[PBEsol on HSE06 geometries] monoclinic HfO2(001)/amorphous SiO2 stack, O vacancy with 2 La in place of 2 Hf beside it (charge -1; spin moment 1 μB; 0.9 Å into the monoclinic HfO2 from the interface; nearest its centre are La at 1.8 Å, La at 1.9 Å and O at 2.3 Å) in a stack (remark: atoms' shifts narrowly missed their lab check; one small model of the interface; includes a wider rearrangement of the stack): initial-state O 1s binding-energy shift caused by the defect (one atom 4.0 Å from the defect's centre) = -0.98 eV, initial-state O 1s binding-energy shift caused by the defect (one atom 4.1 Å from the defect's centre) = -0.08 eV, initial-state O 1s binding-energy shift caused by the defect (one atom 4.2 Å from the defect's centre) = -0.42 eV, initial-state O 1s binding-energy shift caused by the defect (one atom 4.3 Å from the defect's centre) = -0.31 eV, initial-state O 1s binding-energy shift caused by the defect (one atom 4.6 Å from the defect's centre) = -0.14 eV, initial-state Si 2p binding-energy shift caused by the defect (one atom 4.7 Å from the defect's centre) = -0.42 eV
[PBEsol on HSE06 geometries] SiO2/4H-SiC(1-100), interstitial H (charge -1; 0.6 Å into the amorphous SiO2 from the interface; nearest its centre are H at 0.0 Å, O at 1.0 Å and C at 1.9 Å) in a stack (remark: atoms' shifts narrowly missed their lab check; one small model of the interface; the H stays a proton, with its electrons on the stack's own atoms): initial-state O 1s binding-energy shift caused by the defect (one atom 2.9 Å from the defect's centre) = -0.65 eV, initial-state Si 2p binding-energy shift caused by the defect (one atom 3.1 Å from the defect's centre, the 4th highest in value of 4 sorts there) = -0.93 eV, initial-state Si 2p binding-energy shift caused by the defect (one atom 3.1 Å from the defect's centre, the 3rd highest in value of 4 sorts there) = -0.76 eV, initial-state Si 2p binding-energy shift caused by the defect (one atom 3.1 Å from the defect's centre, the 2nd highest in value of 4 sorts there) = -0.55 eV, initial-state Si 2p binding-energy shift caused by the defect (one atom 3.1 Å from the defect's centre, the highest in value of 4 sorts there) = -0.40 eV, initial-state C 1s binding-energy shift caused by the defect (one atom 3.2 Å from the defect's centre) = -0.38 eV